Simulation summary

HSE06 ΔSCF run on Si4O5N2/Si(001) interface, Si atom (bonded to 1 H at 1.47 Å, 1 N at 1.71 Å and 2 Si at 2.33 to 2.35 Å; bonded to the added H; 1.2 Å into the Si from the interface) at interstitial H (charge 0; spin moment 1 μB; at the interface) in a stack (remark: atoms' shifts narrowly missed their lab check; one small model of the interface; the mean of any spin-split line; atoms move off their sites; the frozen core made Si's shifts 12% too large in test molecules) finished: BE(Si 2p) − mean BE(Si 2p inside defect-free Si) = 0.44 eV
PBEsol ΔSCF on HSE06 geometries run on SiO2/Si3N4 stack, Si atom (bonded to 3 N at 1.82 to 1.93 Å; 5.5 Å from the defect's centre; 2.1 Å into the amorphous Si3N4 from the interface) at a Si dangling bond (backed by three N) with Al in place of the Si (charge -3; spin moment 1 μB; 2.1 Å into the amorphous Si3N4 from the interface) in a stack (remark: atoms' shifts narrowly missed their lab check; one small model of the interface; the mean of any spin-split line; the frozen core made Si's shifts 12% too large in test molecules) finished: Si 2p core-level shift relative to the same atom in the defect-free structure = -3.67 eV
HSE06 ΔSCF on r2SCAN geometries run on ordered Hf0.5Zr0.5O2 (space group Pc, monoclinic), substitutional silicon impurity at the hafnium site adjacent to a substitutional magnesium impurity at the hafnium site (Si_{Hf}–Mg_{Hf}), polar orthorhombic phase, Hf and Zr in alternate (001) planes, charge -2, atom: Si with 4 O at 1.60 to 1.69 Å and 1 Zr at 2.92 Å, part of the defect (remark: such values missed their lab check; the frozen core may make Si's shifts 10 to 20% too large) finished: Si 2p core-level shift with respect to Si_Hf in the 0 charge state = -0.58 eV
PBEsol ΔSCF on r2SCAN geometries run on 4H-SiC (space group P6_3mc, hexagonal), silicon-on-carbon antisite defect adjacent to a substitutional fluorine impurity at the carbon site (Si_{C}–F_{C}), 4H polytype, charge -1, on the C site with 4 Si at 1.89 Å, atom: Si with 4 Si at 2.17 to 2.21 Å, part of the defect (remark: such values missed their lab check; the frozen core may make Si's shifts 10 to 20% too large) finished: Si 2p core-level binding energy shift relative to the average over Si sites in the perfect crystal = -2.93 eV